DFT results

[r²SCAN] Th2Ge (I4/mcm, no. 140): shear modulus G = 43 GPa, E = 111 GPa
[r²SCAN] Rb2CuSb (Cmcm, no. 63): shear modulus G = 7 GPa, E = 17 GPa
[r2SCAN+U] CoAl3O6 (R3, no. 146): shear modulus G = 165 GPa, E = 408 GPa
[r2SCAN+U] Gd3FeO6 (Cmc21, no. 36): shear modulus G = 60 GPa, E = 159 GPa